Formula, Symmetry, Case, Method, Computed energy gap between occupied and unoccupied states [eV]
trigonal InGa₃Te₂Se₂, P3m1, "iodine substitutional on tellurium (next to 3 In), 1 out of 8", PBE+rVV10L, 0.000